1. Pt4MgGa5 intermetallic (Cm): r2SCAN+SOC (remark: doubtful: it includes the strain energy of another functional's geometry) energy of mixing from Pt2Mg3 and Pt2Ga3 in the P-3m1 structure -45.27 meV/atom